[DD-PBE0 on HSE06 geometries] GaN, gallium on the nitrogen site (Ga_N), charge 0, spin 1, about C3v symmetry, nucleus: Ga with 3 N at 1.92 to 1.94 Å and 1 Ga at 2.30 Å, 2.3 Å from the atom with the most spin, mean of 3 alike: nuclear quadrupole coupling constant (NQCC) of gallium-69 = 18.9 MHz, integrated spin magnetization in the atom's Voronoi volume = 0.191 electrons